First-principles data

Calculations on wurtzite GaN co-doped with Zn (16.7% of cation sites) and Hf (16.7% of cation sites) ((0001) film with εxx = εyy = +2% in the film plane, one Ga32Zn8Hf8N48 SQS supercell, all dipoles reversed together via the layered hexagonal structure) with r2SCAN+rVV10 yield a mean travel of the anions relative to the cations of 1.135 Å and an effective charge of an anion over its travel of -3.06 e.